WC gives ZnCdTi2O6 (R3) (1 + 1 superlattice) a hole mass (harmonic mean over directions) of 1.731 m_e.
AM05 predicts that Sn1 W3 (Pm-3n) has a volume of 16.3 Å³ per atom.
DFT (r2SCAN) gives Co2 Cu1 Pd1 Pt1 Si1 (P-4m2) (SL with (m, n) = (2, 2)) a computed band gap of 0.00 eV.
TM predicts that BiSbO4 (bismuth antimonate) (I4_1/a) has a formation energy of -1.46 eV per atom.
hybrid DFT (HSE06) predicts that InS (indium(II) sulfide) (Pnnm) has a hole mass (harmonic mean over directions) of 0.526 m_e and a median energy of the optical transitions of 5.170 eV.
DFT (PBEsol) predicts that Co2 Fe2 Ir1 Ni1 (P2_1) (SL with (m, n) = (2, 2)) has a volume of 11.2 Å³ per atom.
hybrid DFT (HSE06) predicts that B1 Cu1 S1 Se1 (P-4) (SL with (m, n) = (2, 2)) has a volume of 15.5 Å³ per atom.
MS0 predicts that MgSnO3 (Cmcm) has a formation energy of -2.13 eV per atom.
AM05 gives Pb1 W3 (Pm-3n) a density of states within about 0.4 eV of the Fermi level of 0.559 states/eV per atom.
r2SCAN-L predicts that H1 Li2 P1 Pb1 (Cmcm) (remark: doubtful: it includes the strain energy of another functional's geometry) has a formation energy of -0.30 eV per atom.
DFT (PBEsol) gives Pt2Rh2CuAl3 (Pmmm) (3 + 3 superlattice) a volume of 13.6 Å³ per atom.
DFT-LDA gives Ni1 Ta1 (Pmma) a density of states within about 0.4 eV of the Fermi level of 0.969 states/eV per atom.